A (11-20) slab of Pb5STe4 (R-3m, No. 166) (4.5 Å film) was studied in DFT-HSE06, where its mean distance to the nearest neighbour equals 2.930 Å, its distance between the film's outermost nuclei equals 2.406 Å and its shortest distance between two atoms equals 2.710 Å.
Within DFT-r2SCAN, a (110) slab of Zr3GeO (Cmcm, No. 63) (13.4 Å film) is found to have a mean distance to the nearest neighbour of 2.352 Å, a distance between the film's outermost nuclei of 12.29 Å and a shortest distance between two atoms of 2.199 Å.
A (010) slab of SiGe2N4 (P21/m, No. 11) (6.0 Å film) was studied in DFT-r2SCAN, where its mean distance to the nearest neighbour equals 1.719 Å, its distance between the film's outermost nuclei equals 5.046 Å and its shortest distance between two atoms equals 1.616 Å.
A (001) slab of Ta2TiO6 (P42/mnm, No. 136) (8.9 Å film) was studied in DFT-r2SCAN, where its mean distance to the nearest neighbour equals 1.931 Å, its distance between the film's outermost nuclei equals 7.491 Å and its shortest distance between two atoms equals 1.874 Å.
A (110) slab of Ba3Ca (P4/mmm, No. 123) (6.8 Å film) was studied in DFT-r2SCAN, where its mean distance to the nearest neighbour equals 3.988 Å, its distance between the film's outermost nuclei equals 3.664 Å and its shortest distance between two atoms equals 3.905 Å.
Within DFT-r2SCAN, a (100) slab of Ca3Pd2 (P4/mbm, No. 127) (15.4 Å film) is found to have a mean distance to the nearest neighbour of 2.865 Å, a distance between the film's outermost nuclei of 14.18 Å and a shortest distance between two atoms of 2.692 Å.
Within DFT-HSE06, a (111) slab of Mg2C (dimagnesium carbide) (Fm-3m, No. 225) (9.4 Å film) is found to have a mean distance to the nearest neighbour of 2.342 Å, a distance between the film's outermost nuclei of 7.826 Å and a shortest distance between two atoms of 2.340 Å.
A (100) slab of SrAuBi2 (P4/nmm, No. 129) (7.1 Å film) was studied in DFT-r2SCAN, where its mean distance to the nearest neighbour equals 3.096 Å, its distance between the film's outermost nuclei equals 5.396 Å and its shortest distance between two atoms equals 2.840 Å.
A (001) slab of Sr2La2O5 (Cmce, No. 64) (13.6 Å film) was studied in DFT-HSE06, where its mean distance to the nearest neighbour equals 2.347 Å, its distance between the film's outermost nuclei equals 12.39 Å and its shortest distance between two atoms equals 2.284 Å.
The (010) surface of PdAu4Al (Amm2) (4.0 Å film) was studied in DFT-PBEsol, where its mean distance to the nearest neighbour equals 2.657 Å, its distance between the film's outermost nuclei equals 2.699 Å and its shortest distance between two atoms equals 2.589 Å.
A (110) slab of Heusler ScPd2Al (4.5 Å film) was studied in DFT-r2SCAN, where its mean distance to the nearest neighbour equals 2.597 Å, its distance between the film's outermost nuclei equals 2.474 Å and its shortest distance between two atoms equals 2.588 Å.
Within DFT-r2SCAN, a (110) slab of MoNi2Zn (P4/mmm, No. 123) (11.1 Å film) is found to have a mean distance to the nearest neighbour of 2.489 Å, a distance between the film's outermost nuclei of 9.594 Å and a shortest distance between two atoms of 2.405 Å.